DFT results

| compound | space group | system | functional | theoretical band gap [eV] |
|---|---|---|---|---|
| BeZnSeTe | Pmm2 | +1.5% uniaxial strain along [001] | PBEsol+U+SOC | 1.3 |